Simulation summary

DFT-HSE06 run on Ba₂Au₃ (R3̄m) finished: frequency of the lowest Γ-point optical mode (negative values denote imaginary frequencies) = 38.84 1/cm
DFT-HSE06 run on InGa₃AsBi₃ (R3m) finished: mean density of states in a window of roughly ±0.2 eV centred on E_F = 0.077 states/eV per atom
DFT-HSE06 run on MoHgInF₆ (P312), lattice fixed to that of MoZnInF₆ finished: maximum local spin moment = 1.977 Bohr magnetons
DFT-r2SCAN run on Mg₃CdSe₂Te₂ (R3m) finished: directional harmonic mean hole mass ⟨1/m_h*⟩⁻¹ = 0.462 m0
DFT-PBEsol run on Cd₃HgZn₂Te₆ (P3m1) finished: arithmetic mean of the Voigt and Reuss shear moduli = 16.27 GPa, E_VRH = 43.40 GPa, elastic tensor component C11 = 67.75 GPa, elastic tensor component C12 = 31.73 GPa, elastic tensor component C13 = 29.21 GPa
DFT-r2SCAN run on Mg₃TaN₃ (Cmcm), biaxial ε_∥ = -2%, (100) plane finished: average volume per atom = 12.8 A^3/atom
DFT-HSE06 run on NbPtNi₄ (F4̄3m) finished: formation energy = -0.27 eV atom⁻¹
DFT-PBEsol run on AgPSe (Pnma) finished: formation energy = -0.03 eV atom⁻¹